{"formula": "clean β-Ga2O3(010) surface", "case": "C atom (bonded to 3 H and Si; C-Si 1.88 Å) of intact adsorbed SiMe2(NMe2)2, surface concentration Γ = 0.73 nm⁻²", "xc": "PBEsol ΔSCF on r2SCAN+rVV10 geometries", "remark": "its lab check passed, but had no case like this; the surface is metastable, as it has a lower form; at best metastable, as a reacted form is lower", "BE(C 1s) relative to E_vac of the surface prior to adsorption (single-line experimental calibration) [eV]": 291.10}
{"formula": "bare (110)-oriented tungsten surface", "case": "C atom (in CH2; bonded to 2 H, and to 3 W of the surface) of the adsorbed product of the step Me* → CH2* + H* (earlier: Me is adsorbed alone), surface concentration Γ = 0.88 nm⁻²", "xc": "RPBE ΔSCF on r2SCAN+rVV10 geometries", "remark": "its lab check passed, but had no case like this; the product may have lower forms", "C 1s binding energy (referenced to the Fermi level, calibrated to one measured line) [eV]": 283.64}
{"formula": "hydroxylated wurtzite ZnO(0001), with 5.6 bridging OH per nm²", "case": "C atom (in C3H7O; bonded to H, O and 2 C) of reacted iPrOH (split into C3H7O (on Zn) and H (on O)), coverage 0.92 per nm²", "xc": "r2SCAN ΔSCF on r2SCAN+rVV10 geometries", "remark": "the slab has an unscreened polarization field; the slab's own field lowers the top's lines by roughly 0.2 eV against the substrate's; other products may be lower", "BE(C 1s) relative to E_vac of the surface prior to adsorption (single-line experimental calibration) [eV]": 289.60}
{"formula": "TMS-functionalized α-cristobalite SiO2(101) with 2.4 O-TMS and 2.4 OH per nm²", "case": "C atom (in a molecule with no bond to the surface; bonded to 3 H and C) of intact adsorbed BuOH, surface concentration Γ = 0.61 nm⁻²", "xc": "PBEsol ΔSCF on r2SCAN+rVV10 geometries", "remark": "its lab check passed, but had no case like this; one of several forms of this termination", "BE(C 1s) relative to E_vac of the surface prior to adsorption (single-line experimental calibration) [eV]": 289.65}
{"formula": "OH-terminated m-ZrO2(-111) (4.5 bridging OH nm⁻²)", "case": "C atom (bonded to 2 H, C and P) of intact adsorbed BuPO3H2, surface concentration Γ = 0.75 nm⁻²", "xc": "PBEsol ΔSCF on r2SCAN+rVV10 geometries", "remark": "its lab check passed, but had no case like this; at best metastable, as a reacted form is lower", "BE(C 1s) relative to E_vac of the surface prior to adsorption (single-line experimental calibration) [eV]": 290.02}
{"formula": "bare (111)-oriented copper surface", "case": "C atom (in CH3; bonded to 3 H, and to 3 Cu of the surface) of the adsorbed product of the step Pt(MeCp)Me3 → Pt(MeCp)Me2* + Me*, surface concentration Γ = 1.14 nm⁻²", "xc": "PBEsol ΔSCF on r2SCAN+rVV10 geometries", "remark": "its lab check passed, but had no case like this; the product may have lower forms", "C 1s binding energy (referenced to the Fermi level, calibrated to one measured line) [eV]": 283.89}
{"formula": "Si3N4(0001) (β phase, NH2: 6.0 nm⁻², NH: 6.0 nm⁻²)", "case": "C atom (in C4H13N2Si; bonded to N and 3 C) of the adsorbed product of the step N-SiH2(NHtBu)* + NH2 → N-SiH(NH2)(NHtBu)* + H (earlier: SiH2(NHtBu)2 binds at N-H and loses NHtBu as tBuNH2), surface concentration Γ = 0.67 nm⁻²", "xc": "PBEsol ΔSCF on r2SCAN+rVV10 geometries", "remark": "its lab check passed, but had no case like this; the product may have lower forms", "BE(C 1s) relative to E_vac of the surface prior to adsorption (single-line experimental calibration) [eV]": 290.37}
{"formula": "hydroxylated α-Al2O3(0001), with 15.3 bridging OH per nm²", "case": "C atom (in a molecule with no bond to the surface; bonded to H, O and C) of intact adsorbed benzaldehyde, coverage 0.73 per nm²", "xc": "HSE06 ΔSCF on r2SCAN+rVV10 geometries", "remark": "its lab check passed, but had no case like this; less sure, as electrons probably drifted into a level that the hole pulls down", "BE(C 1s) relative to E_vac of the surface prior to adsorption (single-line experimental calibration) [eV]": 292.10}
{"formula": "Si(100)-(2×1) with two F atoms per dimer, one at each end", "case": "C atom (in C4F5; bonded to 2 C and F) of reacted hexafluorobutadiene (split into C4F5 (on Si) and F (on Si)), surface concentration Γ = 0.85 nm⁻²", "xc": "PBEsol ΔSCF on r2SCAN+rVV10 geometries", "remark": "its lab check passed, but had no case like this; other products may be lower", "BE(C 1s) relative to E_vac of the surface prior to adsorption (single-line experimental calibration) [eV]": 293.09}
{"formula": "bare, distorted (100) surface of cubic TaN", "case": "C atom (bonded to 2 O and C, and to N of the surface) of intact adsorbed EtCOOH, surface concentration Γ = 0.65 nm⁻²", "xc": "r2SCAN ΔSCF on r2SCAN+rVV10 geometries", "remark": "its lab check passed, but had no case like this; the thin slab distorts; the surface is metastable, as it has a lower form; the slab is probably too thin, so it may be 0.4 eV off; at best metastable, as a reacted form is lower", "C 1s binding energy (referenced to the Fermi level, calibrated to one measured line) [eV]": 288.94}
{"formula": "(0001)-oriented AlN with three-quarters of a monolayer of fluorine atoms, referenced to the topmost aluminum layer", "case": "C atom (in C2H6In; bonded to 3 H and In, and to Al of the surface) of reacted InMe3 (split into C2H6In (on Al and F) and CH3 (on Al)), surface concentration Γ = 1.00 nm⁻²", "xc": "HSE06 ΔSCF on r2SCAN+rVV10 geometries", "remark": "its lab check passed, but had no case like this; the slab has an unscreened polarization field; the slab's own field lowers the top's lines by roughly 0.55 eV against the substrate's; other products may be lower", "BE(C 1s) relative to E_vac of the surface prior to adsorption (single-line experimental calibration) [eV]": 290.56}
{"formula": "bare TiSi2 (001) substrate (C54 phase)", "case": "C atom (in C3H9Si; bonded to 3 H and Si, and to Ti of the surface) of reacted SiMe3(OMe) (split into C3H9Si (on Si and Ti) and CH3O (on Ti)), surface concentration Γ = 0.64 nm⁻²", "xc": "r2SCAN ΔSCF on r2SCAN+rVV10 geometries", "remark": "its lab check passed, but had no case like this; the thin slab distorts; the surface is metastable, as it has a lower form; other products may be lower", "C 1s binding energy (referenced to the Fermi level, calibrated to one measured line) [eV]": 284.49}